formula; case; method; remark; result
polar orthorhombic (Pca21) Hf0.5Zr0.5O2 with Yb on 12.5% of the cation sites and compensating vacancies on 3.12% of the O sites; zero pressure, one Hf14Zr14Yb4O62 SQS; PBEsol; -; "mean static k value at fixed strain 25.7; static dielectric constant for E ∥ a (long axis), clamped cell 21.5; static relative permittivity ε_r along the b axis at constant strain 25.7; polar-axis (c) static dielectric constant, strain-clamped 29.8"
MgO in the B1 (NaCl) phase; (111) film clamped to the lattice of VN, space group R-3m, pseudocubic axes a ≤ b ≤ c, single domain at 0 K and fixed strain; r2SCAN+rVV10 with PBEsol's Born charges and ε∞; "not checked against measurements; r2SCAN+rVV10 misses the rise in permittivity seen in real (Be,Mg)O films"; "mean static relative permittivity 8.57; static dielectric constant perpendicular to the film 8.61; static κ along the a axis 8.57; static dielectric constant along b 8.57; static dielectric tensor component ε_cc 8.57"
HfO2 (polar orthorhombic, Pca2_1) co-doped with Al on 3.12% and Gd on 3.12% of cation sites, with charge-compensating vacancies on 1.56% of the O sublattice; zero pressure, one Hf30AlGdO63 SQS; LDA; -; "mean static k value at fixed strain 21.3; static dielectric constant for E ∥ a (long axis), clamped cell 18.6; static relative permittivity ε_r along the b axis at constant strain 23.2; polar-axis (c) static dielectric constant, strain-clamped 22.0"
anatase-type TiO2 containing 1 oxygen vacancy and 1 Ti-site Ba for every 8 formula units; T = 0 K, single domain, strain fixed at the zero-stress geometry, most favorable configuration found, SG Cm, ideal anatase cell axes, a ≤ b; LDA; "the same calculation in r2SCAN+rVV10 missed its lab check; the anatase cell is probably only metastable; the anatase cell is partly reconstructed; functionals disagree over twofold along one direction; functionals give different space groups; the cell is polar, so this may be a frozen ferroelectric's response"; "mean static relative permittivity 37.7; static κ along the a axis 61.1; static dielectric constant along b 30.9; static dielectric tensor component ε_cc 21.0"
ZrO2:Sc (6.25 cat%) in the monoclinic P21/c phase with compensating V_O on 1.56% of sites; Zr30Sc2O63 SQS supercell, one configuration, matched to the polar phase's (111) plane at +2% biaxial strain, own lowest-energy orientation; r2SCAN+rVV10; not checked against measurements; "mean static k value at fixed strain 20.9; out-of-plane static permittivity at fixed strain, long axis about 55° and twofold axis about 55° from the film normal, with the normal inside the obtuse monoclinic angle 21.7; one third of the trace of the optical dielectric tensor 4.98; lowest principal static dielectric constant at constant strain 18.2; middle principal static relative permittivity at fixed strain 22.0; highest principal component of the static clamped-strain permittivity 22.6"
defective monoclinic Hf0.5Zr0.5O2 (P21/c) containing non-charge-compensated O vacancies, 3.12% of O sites; Hf16Zr16O62 SQS supercell, one configuration, matched to the polar phase's (001) plane at 0% biaxial strain, own lowest-energy orientation; r2SCAN+rVV10; not checked against measurements; "mean static k value at fixed strain 18.8; strain-clamped static relative permittivity normal to the film, longest cell axis out of plane and unique twofold axis in plane 15.7; one third of the trace of the optical dielectric tensor 5.18; lowest principal static dielectric constant at constant strain 15.5; middle principal static relative permittivity at fixed strain 19.8; highest principal component of the static clamped-strain permittivity 21.2"
anatase TiO2; (001) film at -0.5% biaxial strain, space group I41/amd, the ideal anatase cell's axes a ≤ b, single domain at 0 K and fixed strain; PBEsol; the same calculation in r2SCAN+rVV10 missed its lab check; "mean static relative permittivity 47.4; static dielectric constant perpendicular to the film 29.6; static κ along the a axis 56.2; static dielectric constant along b 56.2; static dielectric tensor component ε_cc 29.6"
t-ZrO2:Y (P42/nmc) with 6.25% Y on the cation sublattice and 1.56% charge-compensating V_O on the O sublattice; Zr30Y2O63 SQS supercell, one configuration, matched to the polar phase's (001) plane at -3% biaxial strain, own lowest-energy orientation; PBEsol; the same calculation in r2SCAN+rVV10 missed its lab check; "mean static k value at fixed strain 35.9; static relative permittivity perpendicular to the film (constant strain, fourfold axis normal to the film) 21.8; lowest principal static dielectric constant at constant strain 21.8; middle principal static relative permittivity at fixed strain 41.4; highest principal component of the static clamped-strain permittivity 44.5"
polar orthorhombic (Pca21) Hf0.5Zr0.5O2 with Ba on 3.12% of the cation sites and compensating vacancies on 1.56% of the O sites; (001) thin film under +3% biaxial strain, one quasirandom Zr16Hf15BaO63 supercell; r2SCAN+rVV10; not checked against measurements; "mean static k value at fixed strain 28.4; ε_zz^S (static, z along the film normal) 30.3; one third of the trace of the optical dielectric tensor 4.83; static dielectric constant for E ∥ a (long axis), clamped cell 22.0; static relative permittivity ε_r along the b axis at constant strain 32.9; polar-axis (c) static dielectric constant, strain-clamped 30.3"
tetragonal (P42/nmc) HfO2 doped with 6.25 at.% Si (cation basis); Hf30Si2O64 SQS supercell, one configuration, matched to the polar phase's (001) plane at +1% biaxial strain, own lowest-energy orientation; PBEsol; "the same calculation in r2SCAN+rVV10 missed its lab check; the tetragonal cell is distorted, and is tetragonal only on average"; "mean static k value at fixed strain 24.5; static ε_zz at fixed strain, z along the film normal and the fourfold axis normal to z 27.5; lowest principal static dielectric constant at constant strain 18.5; middle principal static relative permittivity at fixed strain 24.6; highest principal component of the static clamped-strain permittivity 30.4"
t-Hf0.5Zr0.5O2 (P42/nmc); Hf16Zr16O64 SQS supercell, one configuration, matched to the polar phase's (111) plane at 0% biaxial strain, own lowest-energy orientation; LDA; "the same calculation in r2SCAN+rVV10 missed its lab check; functionals disagree widely"; "mean static k value at fixed strain 47.3; static κ normal to the film at fixed strain, fourfold axis about 55° off the film normal 48.3; lowest principal static dielectric constant at constant strain 19.0; middle principal static relative permittivity at fixed strain 56.9; highest principal component of the static clamped-strain permittivity 65.8"
polar orthorhombic Hf0.5Zr0.5O2 (space group 29) with a cation-site Si fraction of 6.25%; (001) thin film under -2% biaxial strain, one quasirandom Hf15Zr15Si2O64 supercell; r2SCAN+rVV10; not checked against measurements; "mean static k value at fixed strain 23.7; ε_zz^S (static, z along the film normal) 28.7; one third of the trace of the optical dielectric tensor 4.80; static dielectric constant for E ∥ a (long axis), clamped cell 18.0; static relative permittivity ε_r along the b axis at constant strain 24.5; polar-axis (c) static dielectric constant, strain-clamped 28.7"
P42/nmc-phase ZrO2 whose cation sites are 6.25% Ga and whose anion sites are 3.12% F; zero pressure, one Zr30Ga2O62F2 SQS; LDA; the same calculation in r2SCAN+rVV10 missed its lab check; "mean static k value at fixed strain 36.2; lowest principal static dielectric constant at constant strain 20.0; middle principal static relative permittivity at fixed strain 41.8; highest principal component of the static clamped-strain permittivity 46.9"
polar orthorhombic (Pca21) Hf0.5Zr0.5O2 with Sc on 6.25% of the cation sites and compensating vacancies on 1.56% of the O sites; (111) film at -3% biaxial strain, one quasi-random Hf15Zr15Sc2O63 cell; r2SCAN; not checked against measurements; "mean static k value at fixed strain 22.4; ε_zz^S (static, z along the film normal) 23.5; one third of the trace of the optical dielectric tensor 4.84; static dielectric constant for E ∥ a (long axis), clamped cell 19.0; static relative permittivity ε_r along the b axis at constant strain 22.8; polar-axis (c) static dielectric constant, strain-clamped 25.3"
t-ZrO2:La (P42/nmc) with 6.25% La on the cation sublattice and 1.56% charge-compensating V_O on the O sublattice; zero pressure, one Zr30La2O63 SQS; r2SCAN+rVV10; this method missed its lab check; "mean static k value at fixed strain 57.6; lowest principal static dielectric constant at constant strain 21.0; middle principal static relative permittivity at fixed strain 60.0; highest principal component of the static clamped-strain permittivity 91.6"
cation-codoped polar orthorhombic HfO2 containing Lu (6.25% of cation sites) and Ta (6.25% of cation sites); zero pressure, one Hf28Lu2Ta2O64 SQS; PBEsol; -; "mean static k value at fixed strain 22.7; static dielectric constant for E ∥ a (long axis), clamped cell 20.4; static relative permittivity ε_r along the b axis at constant strain 25.3; polar-axis (c) static dielectric constant, strain-clamped 22.5"
Hf0.5Zr0.5O2 with the monoclinic P21/c structure and 6.25% cationic substitution by Sn; Hf15Zr15Sn2O64 SQS supercell, one configuration, matched to the polar phase's (001) plane at 0% biaxial strain, own lowest-energy orientation; LDA; not checked against measurements; "mean static k value at fixed strain 18.3; strain-clamped static relative permittivity normal to the film, longest cell axis out of plane and unique twofold axis in plane 15.2; one third of the trace of the optical dielectric tensor 5.16; lowest principal static dielectric constant at constant strain 15.0; middle principal static relative permittivity at fixed strain 19.4; highest principal component of the static clamped-strain permittivity 20.5"
monoclinic P21/c phase of ZrO2 with 1.56% of the O atoms removed for charge compensation and 6.25% of the cations replaced by La, layer by layer, in adjacent cation planes normal to the b axis of the ferroelectric phase; supercell of Zr30La2O63, σ_ij = 0 for all components; PBEsol; -; "mean static k value at fixed strain 21.5; lowest principal static dielectric constant at constant strain 17.9; middle principal static relative permittivity at fixed strain 22.7; highest principal component of the static clamped-strain permittivity 24.1"
Hf0.5Zr0.5O2 with the monoclinic P21/c structure and 6.25% cationic substitution by Ti; Hf15Zr15Ti2O64 SQS supercell, one configuration, matched to the polar phase's (001) plane at -2% biaxial strain, own lowest-energy orientation; r2SCAN+rVV10; not checked against measurements; "mean static k value at fixed strain 18.8; strain-clamped static relative permittivity normal to the film, longest cell axis out of plane and unique twofold axis in plane 15.8; one third of the trace of the optical dielectric tensor 4.89; lowest principal static dielectric constant at constant strain 15.3; middle principal static relative permittivity at fixed strain 20.0; highest principal component of the static clamped-strain permittivity 21.0"
polar orthorhombic ZrO2 (space group 29) with a cation-site Ti fraction of 6.25%; (001) thin film under +3% biaxial strain, one quasirandom Zr30Ti2O64 supercell; r2SCAN+rVV10; not checked against measurements; "mean static k value at fixed strain 31.9; ε_zz^S (static, z along the film normal) 34.4; one third of the trace of the optical dielectric tensor 5.10; static dielectric constant for E ∥ a (long axis), clamped cell 22.1; static relative permittivity ε_r along the b axis at constant strain 39.0; polar-axis (c) static dielectric constant, strain-clamped 34.4"
Hf0.25Zr0.75O2 with the monoclinic P21/c structure and 3.12% cationic substitution by Ce; zero pressure, one Zr24Hf7CeO64 SQS; HSE06; -; "mean static k value at fixed strain 19.1; lowest principal static dielectric constant at constant strain 16.2; middle principal static relative permittivity at fixed strain 19.7; highest principal component of the static clamped-strain permittivity 21.5"
tetragonal (P42/nmc) HfO2 with Al on 3.12% of the cation sites and Nb on 3.12% of the cation sites; stress-free, one quasi-random Hf30AlNbO64 cell; r2SCAN; "the same calculation in r2SCAN+rVV10 missed its lab check; the tetragonal cell is distorted, and is tetragonal only on average; the cell is held, and may deform if free; functionals disagree widely"; "mean static k value at fixed strain 30.0; lowest principal static dielectric constant at constant strain 17.3; middle principal static relative permittivity at fixed strain 24.2; highest principal component of the static clamped-strain permittivity 48.5"
Hf0.5Zr0.5O2:Al (6.25 cat%) in the monoclinic P21/c phase with compensating V_O on 1.56% of sites; Hf15Zr15Al2O63 SQS supercell, one configuration, matched to the polar phase's (001) plane at -1% biaxial strain, own lowest-energy orientation; LDA; not checked against measurements; "mean static k value at fixed strain 18.1; strain-clamped static relative permittivity normal to the film, longest cell axis out of plane and unique twofold axis in plane 15.7; one third of the trace of the optical dielectric tensor 5.06; lowest principal static dielectric constant at constant strain 15.2; middle principal static relative permittivity at fixed strain 19.4; highest principal component of the static clamped-strain permittivity 19.9"
Sc-Nb co-doped m-ZrO2 (P21/c), 12.5 cat% Sc and 12.5 cat% Nb; zero pressure, one Zr24Sc4Nb4O64 SQS; r2SCAN+rVV10; -; "mean static k value at fixed strain 21.1; lowest principal static dielectric constant at constant strain 16.8; middle principal static relative permittivity at fixed strain 22.4; highest principal component of the static clamped-strain permittivity 24.2"